Calculations on P42/mnm MgSb2O6(100) on F-43m CdTe(100) with r2SCAN+rVV10 with HSE06 band edges yield a valence offset (film less substrate) of -3.38 eV and a conduction offset (film less substrate) of -1.40 eV.